transition-state theory on rev-vdW-DF2//r2SCAN+rVV10 run on α-quartz SiO2(10-10) at 7.6 vicinal silanol groups/nm², etch step (*O)2SiF2 + Cl2(g) → (*O)SiClF2 + *OCl (Cl2 breaking the Si-O back bond; once the site has reacted with 1 HF), 1.31 nm² cell (remark: r2SCAN+rVV10 missed its lab check on barriers; a lower path may exist) finished: decadic logarithm of the barrier-crossing frequency per vacant site in s⁻¹ from the gas at 1 Torr and 25 °C = -41.1, decadic logarithm of the barrier-crossing frequency per vacant site in s⁻¹ from the gas at 1 Torr and 250 °C = -22.6, decadic logarithm of the barrier-crossing frequency per vacant site in s⁻¹ from the gas at 1 Torr and 600 °C = -12.6, log10 of the rate constant in s⁻¹ for reaction from the adsorbed state at 25 °C = -36.2, log10 of the rate constant in s⁻¹ for reaction from the adsorbed state at 250 °C = -15.6, log10 of the rate constant in s⁻¹ for reaction from the adsorbed state at 600 °C = -4.6
r2SCAN run on amorphous indium-zinc oxide (1:2 In:Zn), O atom (bonded to 1 In and 3 Zn; 3.59 Å from the defect) at an O vacancy (charge +2; the missing O was bonded to 1 In and 3 Zn; nearest metals Zn at 1.8 Å, In at 2.5 Å, Zn at 2.5 Å, Zn at 2.6 Å and In at 3.3 Å) (remark: not checked against measurements; a learned potential made the glass; includes a lasting rearrangement of the glass; without the cell's charged background, about 0.2 eV higher per unit of positive charge; with the core hole its sign may differ) finished: initial-state O 1s core-level shift (CLS) from the mean O binding energy in the defect-free film = 0.08 eV, defect-induced initial-state shift in the O 1s binding energy of the same atom = 0.05 eV
r2SCAN+rVV10//rev-vdW-DF2 run on cyclo[CH2CH2CH2CHCH2CH2CHCH]* → cod* + H* on Pt(111), cod: 1,5-cyclooctadiene (remark: the same calculation in rev-vdW-DF2 missed its lab check) finished: forward barrier Ea,fwd, referenced to the adsorbed reactant = 0.88 eV
PW6B95-D3(BJ)//ωB97X-D3(BJ) run on gaseous Pt(OH)F5 (remark: the singlet is spin-contaminated, so the true gap may be twice this; strong spin-orbit coupling is left out) finished: singlet energy relative to the triplet = 10.1 kJ/mol